First-principles data

OFR2 predicts that a neutral C vacancy (VC) in cubic magnesium titanium carbide MgTi3C [Pm-3m] (40-atom cell) has a density of states within about 0.4 eV of the Fermi level of 0.753 states/eV per atom.
vdW-DF-C09 predicts that Cl substituting for O (next to 4 La) in La2Ir2O7 [Fd-3m] (1 in 28) has a density of states within about 0.4 eV of the Fermi level of 0.413 states/eV per atom.
DFT-LDA predicts that monoclinic WMoSTe3 [Pm] has a density of states within about 0.4 eV of the Fermi level of 0.343 states/eV per atom.
r2SCAN meta-GGA gives substitutional Al on the Ni site (AlNi) (8-fold site) in tetragonal hafnium iridium nickel silicide Hf2IrNi3Si4 [P-4m2] (1 in 12) a density of states within about 0.4 eV of the Fermi level of 0.327 states/eV per atom.
r2SCAN meta-GGA gives Sn substituting for Ge in Ti4Co7Ge6 [Im-3m] (1 in 12) a density of states within about 0.4 eV of the Fermi level of 0.748 states/eV per atom.
DFT (PBEsol) gives ScNb2B6 [P-31m] a density of states within about 0.4 eV of the Fermi level of 0.219 states/eV per atom.
SCAN+rVV10 gives monoclinic Sc6Te3S2 [C2] a density of states within about 0.4 eV of the Fermi level of 0.617 states/eV per atom.
DFT (PBEsol) predicts that trigonal Ga5AlN3As3 [P31m] has a density of states within about 0.4 eV of the Fermi level of 0.151 states/eV per atom, a shear modulus (Hill average) of 42.04 GPa, a Young's modulus (Hill average) of 110.4 GPa, an elastic constant C11 of 145.6 GPa, an elastic constant C12 of 80.37 GPa and an elastic constant C13 of 56.46 GPa.
DFT (PBEsol) predicts that neutral interstitial O (O(i)) in tetragonal niobium nickel phosphide Nb4NiP [P4/mcc] (24-atom cell) has a density of states within about 0.4 eV of the Fermi level of 0.771 states/eV per atom.
HSE06+D3(BJ) gives V substituting for W (site 2 of 3) in W3ReS2Se6 [Pm] (1 in 6) a density of states within about 0.4 eV of the Fermi level of 0.176 states/eV per atom.
r2SCAN+rVV10 predicts that substitutional W on the Ta site (WTa) in tetragonal intermetallic TaPtZn2 [P4mm] (1 in 8) has a density of states within about 0.4 eV of the Fermi level of 0.298 states/eV per atom.
DFT (PBEsol) predicts that trigonal intermetallic GdPdIn [P31m] has a density of states within about 0.4 eV of the Fermi level of 0.766 states/eV per atom, a spin polarisation near the Fermi level of -17.08 % and a largest spin moment on one atom of 7.026 μB.
r2SCAN+SOC predicts that trigonal vanadium tantalum niobium carbide VTa4NbC6 [P-3m1] has a density of states within about 0.4 eV of the Fermi level of 0.352 states/eV per atom.
HSE06 hybrid DFT gives hexagonal intermetallic LaIrAl [P-62m] a density of states within about 0.4 eV of the Fermi level of 0.545 states/eV per atom.
r2SCAN meta-GGA gives substitutional Si on the In site (SiIn) (next to 2 N) in orthorhombic In4N3As [Pmm2] (1 in 16) a density of states within about 0.4 eV of the Fermi level of 0.073 states/eV per atom.
r2SCAN+SOC gives neutral interstitial H (H(i)) in monoclinic intermetallic In5Sn2 [C2/m] (28-atom cell) a density of states within about 0.4 eV of the Fermi level of 0.446 states/eV per atom.